Simulation summary

formula, space group, theory, N(E) within ~0.2 eV of E_F [states/eV per atom]
cubic perovskite SrNbO3, Pm-3m, DFT-PBEsol, 0.237
Ti2Si2WC5, P3m1, DFT-r2SCAN, 0.350